Computed values

[r2SCAN+rVV10] AlN(10-10) surface passivated with one fluorine atom on every top-layer aluminum and one hydrogen atom on every top-layer nitrogen, etch step *Al + *NH + HCl(g) + H2O(g) → *Al-Cl + *NH-H + H2O(g) (HCl splitting its H-Cl bond over Al and NH, with H2O as the proton's relay), 0.93 nm² cell (remark: not checked against measurements; a better way to the gas may need less): desorption energy of the gas-phase product = 0.67 eV
[HSE06-D3(BJ)//r2SCAN+rVV10] bare α-Al2O3(0001), etch step *OH + *OH → *O + H2O(g) (H2O forming from OH and a neighbouring OH; once the site has reacted with 2 HCl), 1.37 nm² cell (remark: not checked against measurements): product desorption energy = 1.34 eV
[RPBE//r2SCAN+rVV10] Mo(110) with 5.4 Cl per nm² on its terrace, etch step *MoOCl2 + *Cl → MoOCl3(g) (the Mo is an adatom, and takes Cl from the terrace), 1.12 nm² cell (remark: not checked against measurements; a structure isn't fully relaxed; the open-shell product is less sure): product desorption energy = 2.04 eV
[RPBE//r2SCAN+rVV10] otherwise hydrogen-covered GaN(0001) surface, reaction NH3(g) + CH3* → NH2* + CH4(g) (exchange with a surface group; the molecule's H atom bonds to the surface group's C atom, and the rest of the molecule stays on the surface) at a surface Ga atom, H on three top atoms in four, a neighbouring Ga bears H, 1.05 nm² cell (remark: not checked against measurements; includes a rearrangement after desorption): desorption energy of the gaseous product = -0.58 eV